Computed values

Q: What does PBEsol ΔSCF on HSE06 geometries give for a Si atom (bonded to 3 O at 1.62 to 1.64 Å and 1 Si at 2.42 Å; 1.2 Å from the defect's centre; 3.2 Å into the amorphous SiO2 from the interface) at an O vacancy (charge 0; 2.6 Å into the amorphous SiO2 from the interface) in a stack of SiO2 on Si(001) under 1.5% biaxial tension (remark: atoms' shifts narrowly missed their lab check; one small model of the interface; the frozen core made Si's shifts 12% too large in test molecules)?
A: The core-level Si 2p binding-energy shift (relative to the same atom without the defect) is -0.71 eV, the initial-state part of the Si 2p shift (relative to the same atom without the defect) is -0.14 eV and the final-state (screening) part of the Si 2p shift (relative to the same atom without the defect) is -0.57 eV.